Rhodium substituting for titanium in cubic STO was studied in DD-RSH-CAM (remark: the carriers may be the host's own; a charge may not be stable; a further charge may be stable), where its most positive thermodynamically stable charge state equals 3 e. Within r2SCAN+rVV10 with HSE06 band edges, a copper interstitial defect in h-boron nitride (remark: a lower state may be missing) is found to have a most positive thermodynamically stable charge state of 1 e and a lowest stable net charge of -1 e. Within HSE06 hybrid DFT, bromine substituting for phosphorus in zinc-blende boron phosphide (#216) (remark: a further charge may be stable) is found to have a most positive thermodynamically stable charge state of 2 e and a lowest stable net charge of 0.00 e. Strontium substituting for aluminum in cubic ordered Ga0.25Al0.75P (#215) (chemically ordered alloy) was studied in r2SCAN with HSE06 band edges (remark: this method missed its lab check), where its most positive thermodynamically stable charge state equals 1 e and its lowest stable net charge equals -1 e. Within DD-RSH-CAM, antimony substituting for phosphorus in tetragonal ordered In0.5Al0.5P (#115) is found to have a most positive thermodynamically stable charge state of 1 e and a lowest stable net charge of 0.00 e. Within r2SCAN with HSE06 band edges, Mo on Ga's site in Ga3AlP4 (P-43m) (an ordered alloy) (remark: a further charge may be stable) is found to have a most positive thermodynamically stable charge state of 1 e and a lowest stable net charge of -1 e. Magnesium substituting for aluminum in tetragonal ordered Ga0.5Al0.5Sb (#115) (chemically ordered alloy) was studied in HSE06 hybrid DFT (remark: not checked against measurements), where its most positive thermodynamically stable charge state equals 0.00 e and its lowest stable net charge equals -1 e. Lithium substituting for antimony in orthorhombic antimony sulfide (4c Wyckoff site, 6 S neighbors, mean distance 2.84 Å) was studied in r2SCAN+rVV10 with HSE06 band edges (remark: a further charge may be stable; a lower state may be missing), where its most positive thermodynamically stable charge state equals 0.00 e and its lowest stable net charge equals -2 e. Within DD-RSH-CAM, Pd on Ti's site in Pb2ZrTiO6 (R3m) (remark: a further charge may be stable) is found to have a most positive thermodynamically stable charge state of 0.00 e and a lowest stable net charge of -4 e. A silver interstitial defect in rhombohedral LN (#161) was studied in r2SCAN with HSE06 band edges (remark: a further charge may be stable; a lower state may be missing; the guest may have taken a host atom's site), where its most positive thermodynamically stable charge state equals 5 e. Strontium substituting for beryllium in wurtzite beryllia (#186) was studied in r2SCAN with HSE06 band edges, where its most positive thermodynamically stable charge state equals 1 e and its lowest stable net charge equals -2 e. Within r2SCAN+rVV10 with HSE06 band edges, a cobalt interstitial defect in cubic ordered Mg0.75Cd0.25Te (#215) (chemically ordered alloy) (remark: a lower state may be missing; a further charge may be stable) is found to have a most positive thermodynamically stable charge state of 2 e and a lowest stable net charge of -1 e. Within DD-RSH-CAM, a chlorine interstitial defect in monoclinic ordered Sc0.125Al0.875N (#8) (chemically ordered alloy) (remark: a lower state may be missing; a charge may not be stable; the guest may have taken a host atom's site; a further charge may be stable; this method missed its lab check) is found to have a most positive thermodynamically stable charge state of 3 e. Tin substituting for bismuth in rhombohedral bismuth(III) telluride (#166) was studied in DD-RSH-CAM (remark: a further charge may be stable; this method missed its lab check), where its most positive thermodynamically stable charge state equals 0.00 e and its lowest stable net charge equals -1 e. C on Se's site in rock-salt PbSe (Fm-3m) was studied in HSE06 hybrid DFT (remark: a further charge may be stable; this method missed its lab check), where its most positive thermodynamically stable charge state equals 0.00 e and its lowest stable net charge equals -2 e. Within r2SCAN with HSE06 band edges, Re on In's site in InAl3P4 (P-43m) (an ordered alloy) is found to have a most positive thermodynamically stable charge state of 2 e and a lowest stable net charge of -1 e. Within HSE06 hybrid DFT, tin substituting for zinc in cubic zinc sulphide is found to have a most positive thermodynamically stable charge state of 2 e and a lowest stable net charge of 0.00 e. Within DD-RSH-CAM, a carbon interstitial defect in cubic ordered ZnSe0.25S0.75 (#215) (chemically ordered alloy) (remark: a lower state may be missing; a charge may not be stable; this method missed its lab check) is found to have a most positive thermodynamically stable charge state of 4 e and a lowest stable net charge of -2 e. Calcium substituting for boron in monoclinic Al7BN8 (#8) (chemically ordered alloy) was studied in DD-RSH-CAM (remark: a further charge may be stable; this method missed its lab check), where its most positive thermodynamically stable charge state equals 1 e and its lowest stable net charge equals -1 e. A copper interstitial defect in triclinic ordered GeSe0.25S0.75 (#2) (chemically ordered alloy) was studied in HSE06 hybrid DFT (remark: a lower state may be missing; this method missed its lab check), where its most positive thermodynamically stable charge state equals 1 e and its lowest stable net charge equals -1 e. Within r2SCAN with HSE06 band edges, Ce on In's site in InAl7N8 (Cm) (an ordered alloy) (remark: a further charge may be stable; not checked against measurements) is found to have a most positive thermodynamically stable charge state of 1 e and a lowest stable net charge of 0.00 e. Carbon substituting for sulfur in galena (lead(II) sulfide) (#225) was studied in HSE06 hybrid DFT (remark: a charge may not be stable; a further charge may be stable; this method missed its lab check), where its most positive thermodynamically stable charge state equals 4 e and its lowest stable net charge equals -2 e. Aluminum substituting for zinc in cubic ordered Mg0.25Zn0.75Se (#215) (chemically ordered alloy) was studied in HSE06 hybrid DFT (remark: this method missed its lab check), where its most positive thermodynamically stable charge state equals 1 e and its lowest stable net charge equals 0.00 e. A titanium interstitial defect in monoclinic BiSbTe3 (#10) (chemically ordered alloy) was studied in r2SCAN+rVV10 with HSE06 band edges (remark: a lower state may be missing; a further charge may be stable; this method missed its lab check), where its most positive thermodynamically stable charge state equals 3 e and its lowest stable net charge equals 0.00 e. Arsenic substituting for selenium in rhombohedral bismuth(III) selenide (#166) (6c Wyckoff site, 3 Bi neighbors, mean distance 2.85 Å) was studied in r2SCAN+rVV10 with HSE06 band edges (remark: a further charge may be stable; a charge may not be stable; this method missed its lab check), where its most positive thermodynamically stable charge state equals 5 e and its lowest stable net charge equals -1 e. Tin substituting for lanthanum in C-type lanthana (at the 8a Wyckoff position with 6 O nearest neighbours, average distance 2.45 Å) was studied in DD-RSH-CAM (remark: this method missed its lab check), where its most positive thermodynamically stable charge state equals 1 e and its lowest stable net charge equals -3 e. Scandium substituting for zirconium in ordered Hf0.5Zr0.5O2 (#2) (chemically ordered alloy) was studied in HSE06 hybrid DFT (remark: not checked against measurements), where its most positive thermodynamically stable charge state equals 2 e and its lowest stable net charge equals -1 e. Within r2SCAN with HSE06 band edges, bromine substituting for arsenic in CuAu-ordered Ga0.5Al0.5As (chemically ordered alloy) is found to have a most positive thermodynamically stable charge state of 2 e and a lowest stable net charge of 0.00 e. Platinum substituting for hafnium in 1T-hafnium disulphide was studied in r2SCAN+rVV10 with HSE06 band edges, where its most positive thermodynamically stable charge state equals 0.00 e. Ir on Al's site in Ga7AlAs8 (F-43m) (an ordered alloy) was studied in DD-RSH-CAM (remark: a charge may not be stable), where its most positive thermodynamically stable charge state equals 2 e and its lowest stable net charge equals -2 e. Within DD-RSH-CAM, interstitial F in MgZn7Se8 (F-43m) (an ordered alloy) (remark: a lower state may be missing; this method missed its lab check) is found to have a most positive thermodynamically stable charge state of 1 e and a lowest stable net charge of -1 e. Within r2SCAN with HSE06 band edges, a phosphorus interstitial defect in β-molybdenum disilicide (#180) (remark: a lower state may be missing; a further charge may be stable; a charge may not be stable; this method missed its lab check) is found to have a most positive thermodynamically stable charge state of 3 e.